Computed values

We ran DLPNO-CCSD(T)/CBS//B3LYP-D4 plus ωB97M-V/SMD solvation on the Si-H bond of Si(SiH₃)F₂-H, a cluster model of Si, cleaved in water by HF₂⁻ with NH₄⁺ (1 M pre-complexed etchant, +3 explicit H2O, associative route) (remark: this method missed its lab check) and found that its G(reactant complex) − G(separated reactants) at 25 °C is 28.9 kJ/mol, its relative Gibbs energy of intermediate 1 (adduct, 25 °C, separated reactants = 0) is 1.8 kJ/mol, its G(TS2) − G(separated reactants) for the Si–F bond-forming and H-transfer step at 25 °C is 43.0 kJ/mol, its Gibbs free energy of the second intermediate (adduct) relative to the separated reactants at 25 °C is 40.1 kJ/mol, its Gibbs free energy of TS3 relative to the free reactants at 25 °C (Si–H breaks and H transfer) is 45.2 kJ/mol and its G(product complex) − G(separated reactants) at 25 °C is -118.3 kJ/mol. We ran r2SCAN-D4/SMD//B3LYP-D4 on the aqueous cleavage of the Si-P bond of SiH2(OH)-PH2 (a cluster model of phosphorus-doped silicon) by NH2O⁻ (3 further explicit waters, etchant at 1 mol/L, associative path) (remark: this method missed its lab check) and found that its G(reactant complex) − G(separated reactants) at 25 °C is -22.5 kJ/mol, its relative Gibbs energy of TS1 (Si-O formation, 25 °C, separated reactants taken as zero) is 10.3 kJ/mol, its relative Gibbs energy of intermediate 1 (adduct, 25 °C, separated reactants = 0) is -10.1 kJ/mol, its ΔG_TS2 relative to the free reactants (Si-P breaking, T = 25 °C) is 6.5 kJ/mol, its G(INT2) − G(separated reactants) at 25 °C (bond broken, new group on the center) is -19.5 kJ/mol and its Gibbs free energy of TS3 (H transfer) relative to the separated reactants at 25 °C is -25.6 kJ/mol. We ran ωB97M-V/SMD//B3LYP-D4 on the aqueous cleavage of the Si-P bond of SiF3-PH2 (a cluster model of phosphorus-doped silicon) by F⁻ (3 further explicit waters, etchant at 1 mol/L, associative path) (remark: this method missed its lab check) and found that its G(reactant complex) − G(separated reactants) at 25 °C is 36.5 kJ/mol, its relative Gibbs energy of intermediate 1 (adduct, 25 °C, separated reactants = 0) is -24.4 kJ/mol, its free energy of the second transition state (formation of the Si–O bond) relative to the isolated reactants at 25 °C is -8.1 kJ/mol, its Gibbs free energy of the second intermediate (adduct) relative to the separated reactants at 25 °C is -14.3 kJ/mol, its G(TS3) − G(separated reactants) at 25 °C for Si–P bond breaking with 3 H transfers is 34.7 kJ/mol and its G(product complex) − G(separated reactants) at 25 °C is -109.2 kJ/mol. We ran ωB97M-V/SMD//B3LYP-D4 on aqueous-phase Si–H hydrolysis by H2O in the SiH(SiH₃)₂-H cluster model of Si (6 additional explicit water molecules, pure water, associative mechanism) (remark: this method missed its lab check) and found that its G(reactant complex) − G(separated reactants) at 25 °C is 25.6 kJ/mol, its Gibbs energy of the addition intermediate at 25 °C measured from the isolated reactants is 107.6 kJ/mol, its G(TS2) − G(separated reactants) for Si–H cleavage with 2 H transfers at 25 °C is 115.8 kJ/mol and its G(product complex) − G(separated reactants) at 25 °C is -23.0 kJ/mol.